Calculated properties

splitting of adsorbed RuF into ruthenium and fluorine adatoms on the (0001) face of ruthenium already covered with 11.8 oxygen atoms per square nanometer, 1.02 nm² cell by r2SCAN+rVV10//rev-vdW-DF2 (remark: the same calculation in rev-vdW-DF2 missed its lab check on clean surfaces' barriers) -> activation barrier from the adsorbed reactant 1.12 eV, energy of the transition state less that on the clean surface, both relative to the gas 1.17 eV
CHCHO(ads) → HCO(ads) + CH(ads) on Mo(110) by optB88-vdW//rev-vdW-DF2 (remark: the same calculation in rev-vdW-DF2 missed its lab check) -> activation barrier from the adsorbed reactant 0.74 eV